Simulation summary

Ag8TiSe6 (Pmn2_1); r²SCAN; valence-band separation Ev1 − Ev2: 0.00 eV
V6FeIr (Pm-3); r²SCAN; logarithmic volume derivative of the magnetic moment: 3.84; bulk modulus −V(∂P/∂V): 218 GPa
VCrMn2 (P4/mmm); r²SCAN (remark: may be wrong, to judge by measurements); mean V spin magnetic moment including the spin polarization it induces: 2.55 μB; mean Cr spin magnetic moment including the spin polarization it induces: 3.15 μB; mean Mn spin magnetic moment including the spin polarization it induces: 3.35 μB
K5AtCl4 (R-3m); r2SCAN+rVV10; formation enthalpy: -2.1 eV per atom
La8Si5As (I-4); r²SCAN; plasma frequency: 1.39 eV; rms electron group velocity at EF: 1.47 ×10⁵ m/s; ρ·λ: 43.6 ×10⁻¹⁶ Ω m²; ωp,min: 1.36 eV; Drude plasma energy (maximum over directions): 1.44 eV; resistivity scaling figure of merit ρλ for the best axis: 40.1 ×10⁻¹⁶ Ω m²
Co4Ni7Pt (P-1); r²SCAN; magnetic moment: 1.1 μ_B/atom
TiMnPt6 (P4/mmm); r²SCAN; imaginary part of the interband dielectric function at 0.5 eV: 20; imaginary part of the interband dielectric function at 0.75 eV: 33; imaginary part of the interband dielectric function at 1 eV: 38; imaginary part of the interband dielectric function at 1.25 eV: 43; imaginary part of the interband dielectric function at 1.5 eV: 36; imaginary part of the interband dielectric function at 2 eV: 39
Y5Mg2Ni2 (Cmce); r²SCAN; Y 4d projected DOS at the Fermi level (states/eV per Y atom): 0.94; Ni 3d projected DOS at the Fermi level (states/eV per Ni atom): 0.34
Y2ScP3 (P-3m1); r²SCAN; average Bader volume per Y atom: 14.8 Å^3; average Bader volume per Sc atom: 10.9 Å^3; average Bader volume per P atom: 29.6 Å^3
Cs2Co(CO3)2 (C2/m); r2SCAN+U+rVV10; electron effective mass along a: 21 mₑ
Ca3Rh (Pnma); r²SCAN; plasma frequency: 2.59 eV; rms electron group velocity at EF: 3.80 ×10⁵ m/s; ρ·λ: 29.3 ×10⁻¹⁶ Ω m²; ωp,min: 2.31 eV; Drude plasma energy (maximum over directions): 2.83 eV; resistivity scaling figure of merit ρλ for the best axis: 24.7 ×10⁻¹⁶ Ω m²
NaAc2PaSe6 (R3); r2SCAN+rVV10; formation energy relative to the convex hull: 85 meV atom⁻¹; cohesion energy: 5.08 eV per atom; ρ: 6.23 g/cm3; formation energy with SOC: -1.901 eV per atom
Tl2ScPuS4 (P2/m); r2SCAN+rVV10; occupation n_6s per Tl atom: 1.9; VBM-referenced center of mass of the occupied Tl 6s partial DOS: -5.06 eV; occupation n_6p per Tl atom: 0.9; occupation n_3d per Sc atom: 1.6; occupation n_6d per Pu atom: 2.1; occupation n_5f per Pu atom: 5.3
Ni3Pt13 (Amm2); r²SCAN; electronic density of states N(EF) with SO coupling: 1.13 per eV per atom; E_coh (SOC): 5.09 eV per atom
Y8Si5As (I-4); r²SCAN; EFG Vzz (As): 7.96 ×10²¹ V/m²; asymmetry parameter of the electric field gradient at As: 0.00; modulus of the arsenic nuclear quadrupole coupling e²Qq/h: 59.8 MHz; highest NQR transition frequency for As: 29.9 MHz
VFe4Co (P4/mmm); r²SCAN; mean ε2 over 800–2500 nm (interband only, no Drude term): 42
Cu4ZrTe4 (I-42m); r2SCAN+rVV10; stiffness matrix element C11: 87.0 GPa; stiffness matrix element C12: 42.3 GPa; stiffness matrix element C13: 45.9 GPa; stiffness matrix element C33: 97.1 GPa; stiffness matrix element C44: 32.5 GPa; stiffness matrix element C66: 39.6 GPa
PbLaPaO2 (I4mm); r²SCAN; absorption cross section per unit volume of a small sphere in water from 400 to 700 nm: 18 μm²/μm³; absorption cross section per unit volume of a small sphere in water from 700 to 1350 nm: 8.6 μm²/μm³
AcHICl (R3m); HSE; calculated Eg: 4.9 eV
ZrNbRh6 (P6_3/mmc); r²SCAN; N(EF): 0.71 per eV per atom
Cs2PdH2 (Pnnm); r2SCAN+rVV10 shifted to the HSE06 gap; index of refraction along a at a wavelength of 589 nm: 2.27; real part of the refractive index for E ∥ b at 589 nm: 2.00; refractive index nc at 589 nm: 2.28
RbAgYCl6 (C2); r2SCAN+rVV10; average net Bader charge per Rb atom: 0.89 e; average net Bader charge per Ag atom: 0.86 e; average net Bader charge per Y atom: 2.18 e; average net Bader charge per Cl atom: -0.66 e
C13H10ClNO2 (P1); r2SCAN+rVV10; calculated minimum direct band gap: 2.28 eV
K8O3I2 (C2/m); r2SCAN+rVV10; occupation n_3p per K atom: 6.0; VBM-referenced center of mass of the occupied K 3p partial DOS: -13.54 eV; occupation n_2p per O atom: 5.4; VBM-referenced center of mass of the occupied O 2p partial DOS: -0.24 eV; occupation n_5p per I atom: 5.7; VBM-referenced center of mass of the occupied I 5p partial DOS: -3.23 eV
C12H18Br6 (P-1); r2SCAN+rVV10; formation enthalpy: -0.1 eV per atom
KNaAmNbO5 (P4/nmm); r²SCAN; calculated minimum direct band gap: 1.07 eV; calculated E_gap with SO coupling: 0.73 eV
ZnSbF5 (P21/c); r²SCAN; valence-band separation Ev1 − Ev2: 0.00 eV
Fr2SiTe4 (C2/m); r2SCAN+rVV10; average net Bader charge per Fr atom: 0.79 e; average net Bader charge per Si atom: 1.00 e; average net Bader charge per Te atom: -0.64 e
Cs3AlTe3 (P2_1/c); r2SCAN+rVV10 shifted to the HSE06 gap; long-wavelength refractive index: 2.12; electronic dielectric constant: 4.50; optical constant n at 589 nm: 2.25; Δn(λ → ∞): 0.048; Δn at 589 nm: 0.061; Abbe value: 12
W6MoCr (P4/mmm); r²SCAN; stiffness matrix element C11: 496 GPa; stiffness matrix element C12: 226 GPa; stiffness matrix element C13: 191 GPa; stiffness matrix element C33: 534 GPa; stiffness matrix element C44: 134 GPa; stiffness matrix element C66: 172 GPa
Sr2Ag3Ga (Pmm2); r²SCAN; average Bader volume per Sr atom: 20.4 Å^3; average Bader volume per Ag atom: 29.8 Å^3; average Bader volume per Ga atom: 27.2 Å^3
Zn2FeV3O11 (P-1); r2SCAN+U; effective mass of holes at an angle of 7° to [01−1]: 5.5 mₑ; effective mass of holes at an angle of 30° to [1−1−1]: 27 mₑ